{"compound": "CoCu3", "space_group": "R-3m", "method": "DFT-LDA", "mean density of states in a window of roughly ±0.2 eV centred on EF [states/eV per atom]": 0.697, "mean Fermi speed [10⁵ m/s]": 4.214, "spin polarization near EF [%]": -52.72, "maximum site-projected spin moment [μ_B]": 1.523}